Computed values

PET-OMAD-S (machine-learned potential) predicts that MgW4Ir5 (P4/mmm) has a Hill shear modulus of 147.0 GPa, a Hill Young's modulus E_H of 371.7 GPa, a c11 of 543.4 GPa, a c12 of 102.2 GPa, a c13 of 183.2 GPa and a c33 of 357.1 GPa.
PET-OMAD-S (machine-learned potential) predicts that Hf2TaMoSi2 (Pmn21) has a Hill shear modulus of 105.0 GPa, a Hill Young's modulus E_H of 261.2 GPa, a Poisson's ratio ν_H in the Hill approximation of 0.243, a longitudinal sound velocity v_l (polycrystalline) of 5.204 km/s, an aggregate shear-wave velocity V_S of 3.031 km/s and an elastic-constant Debye temperature T_D of 391.6 K.
DFT-PBEsol gives NaRuPb2O6 (P21/c) (remark: doubtful) a Hill shear modulus of 36.64 GPa, a Hill Young's modulus E_H of 95.41 GPa, a Poisson's ratio ν_H in the Hill approximation of 0.302, a longitudinal sound velocity v_l (polycrystalline) of 3.998 km/s, an aggregate shear-wave velocity V_S of 2.129 km/s and an elastic-constant Debye temperature T_D of 300.9 K.
N12 predicts that inverse perovskite Ba3PbO has a Hill shear modulus of 26.47 GPa, a Hill Young's modulus E_H of 63.69 GPa, a c11 of 65.22 GPa, a c12 of 21.05 GPa, a c44 of 29.87 GPa and a Poisson's ratio ν_H in the Hill approximation of 0.203.